an O vacancy with 2 N in place of 2 O beside it near the interface of amorphous HfO2 on amorphous In2O3, 0.0 Å into the amorphous HfO2 from interface 1 | HSE06 hybrid DFT (remark: one site in one model; shallow levels aren't counted; the defect moves or rebonds away from this site; includes a wider rearrangement of the stack) | thermodynamically stable charge state with EF at the valence band maximum of amorphous In2O3 4 e | stable charge state at the CBM of amorphous In2O3 3 e